Simulation summary

## interstitial H near the interface of amorphous Al2O3 on ZnO(11-20), in ZnO, 5.5 Å from interface 1, +1 charge state attached to 1 O, -1 charge state attached to 3 Zn
HSE06 hybrid DFT results
remark: one site in one model; this method missed its lab check
isotropic H-1 hyperfine coupling of the atom with the most spin (charge state 0): 1131.9 MHz